First-principles data

We ran HSE06 ΔSCF on a Si atom (bonded to 3 O at 1.60 to 1.63 Å and 1 N at 1.80 Å; bonded to the added N; 1.3 Å into the amorphous SiO2 from the interface) at an O vacancy with added N (charge +2; spin moment 1 μB; 0.3 Å into the amorphous SiO2 from the interface) in a stack of monoclinic HfO2(001) slab supported on non-crystalline SiO2 (remark: atoms' shifts narrowly missed their lab check; one small model of the interface; the mean of any spin-split line; includes a wider rearrangement of the stack; atoms move off their sites; the frozen core made Si's shifts 12% too large in test molecules) and found that its ΔE_B(Si 2p) relative to the same atom in the defect-free system is 0.70 eV.
When the reaction CH3CH2OH* → CH3CH2O* + H* on Mo(110) precovered with 2.7 CH2CHCH2 per nm² (1.12 nm² cell) is calculated with r²SCAN+rVV10//rev-vdW-DF2 (remark: not checked against measurements), the reaction energy for separately adsorbed reactants and products is -1.74 eV.
When a single Au atom adsorbed at an A-type, square-microfaceted step of Re(0001) is calculated with r²SCAN+rVV10 (remark: this method missed its lab check on barriers), the diffusion barrier for hops on the terrace above the step is 0.208 eV, the activation energy for adatom hopping along the foot of the step is 0.539 eV, the E_a for step descent by hopping (initial state at the upper step edge) is 0.179 eV and the Ehrlich–Schwoebel barrier for hopping (step-descent saddle energy minus terrace saddle energy) is -0.106 eV.
When the TS of Al–N bond cleavage by OH⁻ in water, for the AlF2(H2O)–NHAl(OH)2(H2O) cluster model of AlN (3 further explicit waters, etchant at 1 mol/L, hydrolysis; at this point: Al-N breaks) is calculated with ωB97M-V/SMD//B3LYP-D4, the Al–N(leaving group) Wiberg bond index is 0.09, the central Al atomic charge (IAO) is 1.56 e and the IAO-derived partial atomic charge on the N being displaced is -1.09 e.
We ran optB88-vdW on rev-vdW-DF2 geometries on an ordered monolayer of the amine C8H19N (R-NH2 → RNH2*, R = octyl) on bare CoSi2(111), ending in a Si-Co-Si trilayer (remark: this kind of calculation missed its lab check; at one density or more, not every molecule is bonded to the surface) and found that its most favourable monolayer density in terms of energy per molecule (of 3.28, 4.1 and 5.47) is 3.28 molecules/nm².
When an ordered monolayer of the sulfonic acid C6H6O3S (R-SO3H → RSO3* + ½ H2, R = phenyl) on adsorbate-free TiN(100) (3.74 molecules per square nanometre, with 1 in the computational cell) is calculated with rev-vdW-DF2 (remark: this kind of calculation missed its lab check), the d_SAM (top uncoated-surface atom to top adsorbate atom, excl. H) is 6.3 angstrom.
When an F atom (bonded to 2 Hf of the surface; F-surface Hf 2.11 to 2.14 Å) of the adsorbed product of the step WF5* → WF4* + F* (earlier: WF6 dissociates at its bond to F) on clean monoclinic HfO2(-111) surface (coverage = 0.76/nm2) is calculated with PBEsol ΔSCF on r²SCAN+rVV10 geometries (remark: its lab check passed, but had no case like this; the product may have lower forms), the F 1s core-level binding energy (CLBE, from the surface's pre-adsorption vacuum level, aligned to one measured peak) is 690.43 eV.
We ran rev-vdW-DF2 on the band of the C-C stretch of CH bonded to two C and Pt (mixed with the scissor of CH2 bonded to C and Ir; the lower in wavenumber of 2 such; one mode per cell) at the reacting site after the step Pt(MeCp)Me3 → C9H15Pt* + H* (Pt(MeCp)Me3 dissociates at a C-H bond of the ring's methyl) on (2×2)-O/Ir(111), 0.25 ML in fcc hollow sites (cell area 1.0 nm²) (remark: not checked against measurements; the product may have lower forms) and found that its integrated IR absorption intensity per cell, polarised along the surface normal is 6.5 km/mol.
When the band of the bend of NH bonded to N and Ru (the lower in wavenumber of 2 such; one mode per cell) at the reacting site after the step O-Ru(EtCp)* + N2H4 → O-Ru(NHNH2)* + EtCpH (earlier: Ru(EtCp)(dmpd) binds at O-H and loses dmpd as Hdmpd; dmpd = 2,4-dimethylpentadienyl) on hydroxylated α-cristobalite SiO2(101) (single silanols, 4.9 OH/nm²) (cell area 1.6 nm²) is calculated with rev-vdW-DF2 (remark: such values missed their lab check in r2SCAN+rVV10; the product may have lower forms), the band position (harmonic approximation) is 758 cm^-1.
When the reaction SnCl2(g) + H* → SnHCl2* (insertion in a surface bond) at a surface Sn atom next to Ge on Ge(001)-2x1:H (2.56 nm² surface cell) is calculated with HSE06-D3(BJ)//r²SCAN+rVV10 (remark: not checked against measurements), the adsorption energy before reaction (negative if bound) is -0.99 eV and the energy of reaction, from isolated reactants to product is -1.04 eV.
When a surface Co atom (bonded to 9 Co, and to 2 C and Ru of the adsorbate; 0.3 Å above the adsorbate-free surface's top heavy atom) beside intact adsorbed RuCp2 on adsorbate-free Co(0001) (coverage = 1.19/nm2) is calculated with r²SCAN ΔSCF on r²SCAN+rVV10 geometries (remark: its lab check passed, but had no case like this; partly dissociated, with a bond stretched by over 18%; its calibration, in a metal, may not carry over; at best metastable, as a reacted form is lower; about the mean of a spin-split line), the E_B(Co 2p3/2) (E_F = 0, calibrated to one experimental line) is 778.39 eV.
When Ag impurity at the bcc W Σ5 (310)[001] symmetric tilt GB (substitutional (W replaced), solute loading 6.3 atoms per nm²) is calculated with PBEsol with spin–orbit coupling + Landauer transport (remark: the same calculation in r2SCAN missed its lab check on pure metals' clean boundaries; the solute changed the boundary's structure; may not be converged), the solute contribution to the specific grain boundary resistance is 0.93 fΩ m², the AR is 2.17 fΩ m², the average electron reflection coefficient is 63.7 % and the areal Landauer conductance is 0.2932 ×10¹⁵ S/m².